1. the gas-phase dissociative electron attachment e⁻ + GeMe3(Me-amd) → GeMe2(Me-amd)⁻ + CH3, Me-amd: N,N'-dimethylacetamidinato: r2SCAN-D4//ωB97X-D3(BJ) (remark: not checked against measurements) thermochemical threshold at 0 K 1.47 eV
2. baddeleyite-type HfO2, iron dopant on a hafnium site (Fe(Hf)), charge -1, spin 5/2, about C1 symmetry, nucleus: Hf with 7 O at 2.02 to 2.26 Å, 3.81 Å from the atom with the most spin: HSE06 hybrid DFT (remark: hardly checked against measurements for such a metal; the isotropic part lacks core polarization) ¹⁷⁷Hf principal hyperfine coupling constant (smallest in magnitude) 4.18 MHz, intermediate-magnitude principal value of the ¹⁷⁷Hf hyperfine tensor 4.20 MHz, ¹⁷⁷Hf principal hyperfine coupling constant (largest in magnitude) 5.20 MHz
3. the aqueous reaction CH3C(O)OOH + GeH2F(GeH3) → CH3COOH + GeHF(OH)(GeH3), undissociated molecules at 1 mol/L in pure water, no explicit solvent: LC-ωPBE-D3(BJ)/SMD//B3LYP-D4 (remark: checked against only a few measurements) ΔrG(25 °C) -380.7 kJ mol⁻¹
4. an adatom of F on the S face on free-standing monolayer MoSSe (Janus 2H): r2SCAN+rVV10 + spin-orbit coupling (remark: such values missed their lab check) (+1/0) donor level above the valence band 0.66 eV, (+1/0) donor level below the conduction band 0.94 eV, ε(+1/0) vs. vacuum -5.16 eV, (0/-1) acceptor level above the valence band 1.21 eV, (0/-1) acceptor level below the conduction band 0.38 eV, ε(0/-1) vs. vacuum -4.60 eV
5. 4H-SiC, copper dopant on a silicon site (Cu(Si)), 4H polytype, charge -2, spin 1/2, on the hexagonal site of Si, about Cs symmetry, nucleus: C with 4 Si at 1.88 to 1.91 Å, 4.75 Å from the atom with the most spin, mean of 2 alike: r2SCAN on HSE06 geometries Voronoi atomic spin population ρ 0.039 electrons
6. the reaction NH2* + O* → NH* + OH* on Co(0001): rev-vdW-DF2 (remark: this method missed its lab check) activation barrier with respect to the separately adsorbed reactants 0.82 eV
7. bare β-Si3N4(0001), reaction ZnEt2 → ZnEt* + Et* (dissociative adsorption), 1.50 nm² supercell: RPBE//r2SCAN+rVV10 (remark: not checked against measurements) final-state energy referenced to the separated reactants -2.57 eV, reaction energy (from the separated reactants to the product, at the best site found) -2.36 eV
8. (0001) surface of fluorinated α-Al2O3, 15.3 F atoms/nm², reaction Al(TMEDA)* + 3 F* → Al vacancy + AlF3(TMEDA)(g) (TMEDA = tetramethylethylenediamine) at a top Al atom (originally bonded to 3 O and 3 F), 1.37 nm² surface cell: rev-vdW-DF2//r2SCAN+rVV10 (remark: not checked against measurements; a state may be metastable) etch product desorption energy 2.46 eV
9. RuSi (Pm-3m), unsupported (111) film with a thickness of 1.09 nm, made, 13 atomic planes thick, silicon outermost on each side: RPBE on rescaled r2SCAN geometries (remark: not checked against measurements) formation energy per atom relative to the bulk compound at 0 K (chemical potential of excess atoms taken from silicon in the diamond structure) 0.188 eV/atom, 0 K surface excess energy per nominal area with a diamond-cubic silicon reservoir for off-stoichiometric atoms 1.30 J/m²
10. amorphous organosilicate dielectric (SiCOH) containing one -CH3 group per silicon atom (simulated as Si22C22O33H66), reaction Si-CH3 + HF → Si-F + CH4 of one molecule with one Si-CH3 bond, reactant state with the molecule at one bond selected as typical: 1.84 Å long, 3 O and 1 C on the attacked Si, 3 H and 1 Si on the outgoing C, whose other bonds lie at 110°, 111° and 113° to it: r2SCAN+rVV10 (remark: the glass is a bond-switching model) QTAIM charge of the attacked Si center 3.15 e, net Bader charge on the departing C -0.74 e, QTAIM charge of the molecule's F atom -0.79 e, partial charge (Bader) on the transferred H 0.74 e
11. fluorinated β-Ga2O3(010), θ(F) = 11.6 nm⁻², reaction Ga* + 3 F* + CH3SH(g) → Ga vacancy + GaF2(SCH3)(g) + HF(g) at a top Ga atom (originally bonded to 3 F and 2 O), 1.37 nm² surface cell: rev-vdW-DF2//r2SCAN+rVV10 (remark: r2SCAN+rVV10 missed its lab check on which materials etch; the surface is metastable, as it has a lower form) overall reaction energy per removed atom 3.66 eV
12. a Si dangling bond (backed by two O and one Si) near the interface of SiO2 on Si0.75Ge0.25(110) strained to Si, 1.4 Å into the amorphous SiO2 from interface 1: HSE06 hybrid DFT (remark: one site in one model; shallow levels aren't counted) q(EF = E_VBM), Si0.75Ge0.25 1 e, equilibrium charge state with EF at the conduction band edge of Si0.75Ge0.25 0.00 e
13. Ir (Fm-3m), tantalum replacing iridium at the intrinsic stacking fault on the (111) plane: PBEsol on r2SCAN geometries (remark: not checked against measurements) segregation energy at the site closest to the fault plane (negative = bound) -0.317 eV
14. theta-TaN (P-6m2): PBEsol + Boltzmann transport with electron-phonon scattering (remark: the same calculation in r2SCAN missed its lab check; its Fermi surface is small, so slight doping could change this greatly) electron-phonon resistivity at 295 K along [100] 23.3 μΩ·cm, phonon-limited electrical resistivity along c at 295 K 33.3 μΩ·cm, phonon-limited resistivity 3/Tr(σ) at 295 K 25.9 μΩ·cm, electron mean free path λ at 295 K, from the ρλ product and the phonon-limited resistivity 71.1 nm
15. hydrolysis of the Si–O bond in the SiO2 cluster model SiF3-OSi(OH)F2 by H2O in aqueous solution, competing associative path, not the lowest found, 3 extra explicit waters, pure water: ωB97M-V/SMD//B3LYP-D4 (remark: this method missed its lab check; rough, as a constrained structure stands in for a saddle) largest free energy barrier at 25 °C measured from the reactants or any preceding minimum 28.3 kJ mol⁻¹
16. gas-phase reaction Mo(OiPr)6 + H2O → Mo(OH)(OiPr)5 + iPrOH: transition-state theory on ωB97M(2)//PBE0-D3(BJ) (remark: not checked against measurements; the barrier from the reactants' complex may be much higher) base-10 logarithm of the per-molecule reaction rate in s⁻¹ at 200 °C and p(co-reactant) = 100 Pa -7.0, base-10 logarithm of the per-molecule reaction rate in s⁻¹ at 300 °C and p(co-reactant) = 100 Pa -5.6, base-10 logarithm of the per-molecule reaction rate in s⁻¹ at 400 °C and p(co-reactant) = 100 Pa -4.7
17. isolated slab with 12 metal-atom layers built from bulk ferroelectric Pca21 Hf0.5Zr0.5O2 in the (001) orientation, polarization axis c, Hf/Zr/Hf/Zr plane sequence, bare slab, positive and negative faces refer to the as-cut polarization: r2SCAN+rVV10 (remark: not checked against measurements; the film left that phase as it relaxed, and what it became depends on the search) excess normal force per unit width per face along the 5.04 Å cell edge (positive in tension) -2.15 N/m, surface excess stress per side of the slab, at right angles to the 5.04 Å cell axis (negative if compressive) 9.97 N/m, absolute in-plane excess shear stress per surface parallel to the 5.04 Å cell edge 4.99 N/m
18. amorphous InGaZnO4 network, reaction Zn-O + H2O → Zn-OH + H-O of one molecule with one Zn-O bond, at one 2.05 Å bond picked for a low transition state, with the attacked Zn bonded to 4 O, and the leaving O to 2 Ga and 2 Zn at angles of 99°, 113° and 126° to the bond, with the molecule beside it, before it reacts: r2SCAN+rVV10 (remark: a learned potential made the glass; other bonds change too) Zn···O separation of the attacked centre and the leaving atom 2.16 Å, r(Zn_attacked–O_molecule) 2.00 Å, separation between the incoming molecule's O and the transferred H 1.04 Å, distance between the leaving-group oxygen and the transferring hydrogen 3.82 Å
19. wurtzite GaN with Zr on 6.25% of the cation sites and compensating vacancies on 2.08% of the cation sites, stress-free, one quasi-random Ga44Zr3N48 cell: HSE06 hybrid DFT (remark: not checked against measurements) a-axis length 3.215 Å, c-axis length 5.197 Å
20. fluorosilicate glass (SiOF) with 7 atomic percent fluorine (model composition Si36F8O68), reaction Si-F + H2O → Si-OH + HF of one molecule with one Si-F bond, single representative bond, r = 1.58 Å, attacked Si: r(Si-F) = 1.58 Å, r(Si-O) = 1.60/1.62/1.62 Å, leaving F: bound to 1 Si: r2SCAN+rVV10 (remark: the glass is a bond-switching model) zero-point correction ΔE_ZPE for the intact molecule adjacent to the bond before reaction (vs. isolated molecule and pristine glass) 0.06 eV, ΔZPE‡ relative to the separated gas molecule and glass host 0.00 eV, change in zero-point energy on reaction, from the free gas and the empty glass to the reacted glass and the free by-product -0.02 eV
21. perovskite-phase SrTiO3 with Ba occupying 4 of the Sr sites in 8 formula units, one quasi-random cell, (111) film at +2% biaxial strain, space group Cc, pseudocubic axes a ≤ b ≤ c: DFT-LDA (remark: not checked against measurements; for one orientation of the dopants; omits the quantum motion that keeps real SrTiO3 non-polar; includes local shifts around the defects) average a-axis polar displacement of titanium atoms 0.081 Å, average polar displacement of Ti along b 0.081 Å, average Ti polar off-centering along c 0.102 Å
22. amorphous In-Ga-Zn oxide (In:Ga:Zn = 1:3:2), O atom (bonded to 1 In, 2 Ga and 1 Zn; 2.83 Å from the defect) at an O vacancy holding one H (charge +1; as H on metal; the missing O was bonded to 3 Ga and 1 Zn; nearest metals Ga at 1.8 Å, Ga at 2.2 Å, Ga at 2.3 Å, Zn at 2.3 Å and Ga at 2.9 Å): r2SCAN meta-GGA (remark: such values missed their lab check; a learned potential made the glass) ¹⁷O NMR quadrupolar coupling parameter C_Q -2.10 MHz, electric field gradient asymmetry parameter 0.58
23. CdTe (F-43m), Co solute atom at an Cd lattice site, coherent TB on (111),, twinned by rotation, not reflection, net charge 0: HSE06 on r2SCAN geometries (remark: not checked against measurements) segregation energy at the site closest to the fault plane (negative = bound) 0.013 eV, E_seg at the most stable site near the fault, negative for binding 0.000 eV
24. pristine Mo(110), Cl atom (bonded to Al, and to 2 Mo of the surface) of intact adsorbed AlCl3, areal coverage of 0.89 per square nanometer: PBEsol ΔSCF on r2SCAN+rVV10 geometries (remark: not checked against measurements; at best metastable, as a reacted form is lower) BE(Cl 2p3/2) + Φ(adsorbate-free surface) − BE(Cl 2p3/2, Cl bonded to Al in AlCl3 gas) -2.35 eV